formula & space group & system & functional & d_min(P-Co) [angstrom] & P offset from the closest perfect-lattice Co position (a vacancy) [angstrom] & P jump distance [angstrom] \\
\hline
cobalt (Co) & Fm-3m, No. 225 & interstitial P diffusion, ferromagnetic, at the highest saddle point along the 3D diffusion path, P coordinated by 6 Co, host Co atoms relaxed off their lattice sites & RPBE & 1.97 & 0.89 & 2.51 \\